Computed values

[DFT (r2SCAN)] InGaZnO4 (amorphous), Ga atom (bonded to 5 O; to 4 O without the defect; 2.64 Å from the defect) at interstitial H (charge -1; as a hydroxyl; nearest metals In at 2.4 Å, Zn at 2.5 Å, Ga at 2.6 Å, Zn at 2.9 Å and In at 3.0 Å) (remark: such values missed their lab check; a learned potential made the glass; the structure isn't a minimum in HSE06; it may ionize in a larger cell; metals trap two of the electrons, and in HSE06 such forms are almost never as stable as charge +1): ⁷¹Ga QCC (C_Q) = -16.3 MHz, asymmetry parameter η of the electric field gradient tensor = 0.84
[r2SCAN+rVV10] vacuum-separated ZrO2 (111) slab containing 5 cation layers and constructed from the monoclinic structure (space group P21/c), ε∥ = -3% (biaxial), no surface passivation (remark: the same calculation in HSE06 missed its lab check; the k-mesh can miss a band edge): bulk-referenced ionization potential (average of the two surfaces) = 7.55 eV